PtGa2In6O8 in Fm-3m, no. 225, Pb_In, on 1 of 12 sublattice sites by r²SCAN (remark: doubtful: the moment doesn't fit the electron count, so bands are partly filled on this k-mesh) → total spin moment per cell 0.556 μ_B, maximum local spin moment 0.066 μ_B
Zn2Pb3S5 in Cm, no. 8, Sb_S (site 3 of 5), on 1 of 15 sublattice sites by HSE06 (remark: doubtful) → total spin moment per cell 1 μ_B
RaSrBr4 in R-3m, Y substituting for Sr, 1 in 4 by TASK → total spin moment per cell 0.991 μ_B, maximum local spin moment 0.801 μ_B
tetragonal SrTiO3 in I4/mcm, Re substituting for Sr, 1 in 8 by TASK (remark: doubtful) → total spin moment per cell 5 μ_B
L12 Pt3Cr, Sb_Cr, on 1 of 8 sublattice sites by optB86b-vdW (remark: doubtful) → total spin moment per cell 19.8 μ_B
CeLi2N2 in P-3m1, no. 164, O_N, on 1 of 12 sublattice sites by PBEsol → total spin moment per cell 1 μ_B, maximum local spin moment 0.272 μ_B
La2FeSnO6 in R-3, neutral Fe-on-La antisite, 40-atom cell by PBEsol (remark: not the ground state) → total spin moment per cell 21 μ_B, maximum local spin moment 3.592 μ_B
KAsSe2 in Cc, no. 9, I_Se (site 2 of 4), on 1 of 16 sublattice sites by PBEsol+D3(BJ) → total spin moment per cell 1 μ_B, maximum local spin moment 0.164 μ_B
MnCN2 (manganese carbodiimide) in R-3m, no. 166, S_N, on 1 of 16 sublattice sites by PBEsol (remark: doubtful: the moment doesn't fit the electron count, so bands are partly filled on this k-mesh) → total spin moment per cell 0.571 μ_B, maximum local spin moment 4.068 μ_B
β-PbO2 in P42/mnm, Cu substituting for Pb, 1 in 8 by r²SCAN+rVV10 (remark: doubtful: the moment doesn't fit the electron count, so bands are partly filled on this k-mesh) → total spin moment per cell 0.531 μ_B, maximum local spin moment 0.242 μ_B
CsRbCd2P2 in P-3m1, Ge substituting for P, 1 in 8 by MS1 (remark: doubtful: the moment doesn't fit the electron count, so bands are partly filled on this k-mesh) → total spin moment per cell 0.558 μ_B, maximum local spin moment 0.111 μ_B
VAgBeO4 in I-4, no. 82, neutral Be_i, calculated in a cell of 35 atoms by TASK → total spin moment per cell 2 μ_B, maximum local spin moment 1.073 μ_B
AlAgSiS4 in I-4, no. 82, Pb_Al, on 1 of 5 sublattice sites by HLE16 → total spin moment per cell 0.996 μ_B, maximum local spin moment 0.148 μ_B
CaSrSb in I4/mmm, no. 139, Sn_Sb, on 1 of 10 sublattice sites by PBEsol → total spin moment per cell 1 μ_B, maximum local spin moment 0.030 μ_B
wurtzite indium nitride in P63mc, no. 186, Mn_In, with 6.25% manganese by r²SCAN → total spin moment per cell 3.926 μ_B, maximum local spin moment 3.373 μ_B
MnSb2S4 in P-1, no. 2, Br_S (site 2 of 4), on 1 of 16 sublattice sites by LDA (remark: not the ground state; doubtful: the moment doesn't fit the electron count, so bands are partly filled on this k-mesh) → total spin moment per cell 19.68 μ_B, maximum local spin moment 4.137 μ_B
K2Ag2ZrS4 in C2, neutral Zr vacancy, 36-atom cell by r²SCAN (remark: doubtful: the moment doesn't fit the electron count, so bands are partly filled on this k-mesh) → total spin moment per cell 3.494 μ_B, maximum local spin moment 0.394 μ_B
tetragonal Na3SbS4 in P-421c, neutral H interstitial, 32-atom cell by SCAN+rVV10 → total spin moment per cell 1 μ_B, maximum local spin moment 0.183 μ_B
wolframite indium niobate, Cr_In, on 1 of 4 sublattice sites by PBEsol → total spin moment per cell 3 μ_B, maximum local spin moment 2.483 μ_B
AlInSc4N6 in Pmm2, no. 25, C_N (site 1 of 6), on 1 of 24 sublattice sites by r²SCAN → total spin moment per cell 1 μ_B, maximum local spin moment 0.421 μ_B
TcCl3 (technetium trichloride) in R-3m, no. 166, Te_Cl (site 2 of 3), on 1 of 18 sublattice sites by optB86b-vdW → total spin moment per cell 0.940 μ_B, maximum local spin moment 0.230 μ_B
MnY2S4 in Cmc21, no. 36, As_S (site 4 of 4), on 1 of 16 sublattice sites by vdW-DF2 (remark: not the ground state) → total spin moment per cell 17.08 μ_B, maximum local spin moment 4.268 μ_B
gadolinium titanate pyrochlore, vanadium at the titanium position, on 1 of 8 sublattice sites by r²SCAN → total spin moment per cell 57 μ_B, maximum local spin moment 6.896 μ_B
tetragonal scheelite BiVO4 in I41/a, Zr substituting for Bi, 1 in 4 by PBEsol+SOC → total spin moment per cell 0.967 μ_B, maximum local spin moment 0.675 μ_B, maximum magnitude of the site-projected orbital moment 0.011 μ_B